- ordered Ge0.25Si0.75C (space group No. 8), biaxially strained by +1% in the (001) plane: PBEsol computed energy gap 0.0 eV
- NiBi2SnO6 (space group No. 146): PBE+U CBM effective mass 0.78 m_0
- ordered Ge0.625Si0.375 (space group No. 160), uniaxially strained by +0.75% along [0001]: LAK CBM effective mass 0.18 m_0
- CaIrO3-type Ga2O3 (space group Cmcm): WC (remark: doubtful: it includes the strain energy of another functional's geometry) formation energy from the elements -1.7 eV/atom [experimental value: Ga2O3 (C2/m): formation enthalpy -1080 kJ/mol (298 K)]